First-principles data

DFT-PBE run on LiCuS (space group F-43m) finished: calculated least direct gap = 0.85 eV
hybrid DFT (HSE06) run on PdClF (space group Pc) finished: calculated least direct gap = 2.58 eV
r2SCAN+U run on PbCr2O4 (space group Fd-3m) finished: calculated least direct gap = 1.79 eV
r2SCAN+rVV10 run on Zn(OCN)2 (space group C2/m) finished: calculated least direct gap = 4.92 eV
hybrid DFT (HSE06) run on BaGeWN4 (space group I-4) finished: calculated least direct gap = 4.18 eV, density = 5.82 g/cm³, energy above competing phases = -31 meV/atom
r2SCAN+rVV10 run on KAsTeO6 (space group P312) finished: calculated least direct gap = 4.00 eV
DFT (r2SCAN) run on Lu5Re2O12 (space group C2/m) finished: calculated least direct gap = 0.23 eV
hybrid DFT (HSE06) run on niobium pentaiodide (NbI5) (space group P-1) finished: calculated least direct gap = 1.41 eV
hybrid DFT (HSE06) run on ordered ZrI1.5Br0.5 (space group P2_1/m) finished: calculated least direct gap = 0.64 eV
hybrid DFT (HSE06) run on CsAg2GaF6 (space group R3) finished: calculated least direct gap = 3.69 eV
DFT (r2SCAN) run on rutile-type ytterbium(II) bromide finished: calculated least direct gap = 0.99 eV
hybrid DFT (HSE06) run on As5Te7I (space group Cm) finished: calculated least direct gap = 0.78 eV
hybrid DFT (HSE06) run on CsSbAs2O6 (space group P-3m1) finished: calculated least direct gap = 3.86 eV
hybrid DFT (HSE06) run on SiH2Br2 (space group Fdd2) finished: calculated least direct gap = 5.89 eV
r2SCAN+U+rVV10 run on Ni4CrCl10 (space group Pnnm) finished: calculated least direct gap = 0.86 eV
r2SCAN+rVV10 run on ScCrN2 (space group R-3m) finished: calculated least direct gap = 1.63 eV
hybrid DFT (HSE06) run on Cs3TaSnAs4 (space group Cmc21) finished: calculated least direct gap = 1.33 eV
PBE0 run on LiCaF3 (space group R3c) finished: calculated least direct gap = 10.23 eV, density = 2.80 g/cm³, energy above competing phases = 70 meV/atom
hybrid DFT (HSE06) run on Cs4Sb2O5 (space group Cm) finished: calculated least direct gap = 3.81 eV
hybrid DFT (HSE06) run on DyAl(BO3)2 (space group C2) (remark: 4f levels left out) finished: calculated least direct gap = 7.46 eV
hybrid DFT (HSE06) run on ordered Cs0.5K0.5AuS2 (space group P4/mbm) finished: calculated least direct gap = 2.48 eV
r2SCAN+rVV10 run on RbTlPbTe3 (space group Cmcm) finished: calculated least direct gap = 0.66 eV
DFT-PBE run on cristobalite-type aluminium phosphate (space group I-4) finished: calculated least direct gap = 5.66 eV
hybrid DFT (HSE06) run on CaMg3GeN4 (space group Cm) finished: calculated least direct gap = 2.33 eV